Computed values

Task: estimate the r2SCAN+D4 result for monoclinic GeSiTe3 (P2_1/c, No. 14).
Answer: bulk elastic modulus 14 GPa

Q: What does PBEsol give for orthorhombic Ba3Au2Sn3 (Cmcm, No. 63)?
A: The bulk elastic modulus is 45 GPa.

Q: What does r²SCAN give for monoclinic Sm2(CN2)3 (C2/m, No. 12)?
A: The bulk elastic modulus is 104 GPa.

Task: estimate the r2SCAN+U result for orthorhombic RbV(HPO3)2 (Cmc2_1, No. 36).
Answer: bulk elastic modulus 51 GPa

Task: estimate the r²SCAN result for rhombohedral Gd2Ni7 (R-3m, No. 166).
Answer: bulk elastic modulus 146 GPa

Q: What does r²SCAN give for hexagonal PtTi3N2 (P6_3/mmc, No. 194)?
A: The bulk elastic modulus is 246 GPa.

Task: estimate the r²SCAN result for hexagonal Sc2SbTe (P-6m2, No. 187).
Answer: bulk elastic modulus 68 GPa

Q: What does r²SCAN give for cubic Pd5Se8 (F-43m, No. 216)?
A: The bulk elastic modulus is 62 GPa.

Q: What does r²SCAN give for monoclinic Tb2PtCu (P2_1/m, No. 11)?
A: The bulk elastic modulus is 90 GPa.

Q: What does LDA give for monoclinic K2ZrGe2O7 (C2/c, No. 15)?
A: The bulk elastic modulus is 71 GPa.

Task: estimate the r²SCAN result for orthorhombic Pm2Au5 (Ibam, No. 72).
Answer: bulk elastic modulus 95 GPa

Task: estimate the r²SCAN result for tetragonal Ba2BiH (P4/nmm, No. 129).
Answer: bulk elastic modulus 30 GPa

Task: estimate the r²SCAN result for tetragonal Mn3Co4Si (I4/mmm, No. 139).
Answer: bulk elastic modulus 220 GPa

Task: estimate the r2SCAN+U result for Mn3OF5 (C2/m).
Answer: bulk elastic modulus 101 GPa

Task: estimate the r²SCAN result for rhombohedral TiSnS2 (R-3m, No. 166).
Answer: bulk elastic modulus 64 GPa

Q: What does r²SCAN give for orthorhombic HfTi3N4 (Cmmm, No. 65)?
A: The bulk elastic modulus is 285 GPa.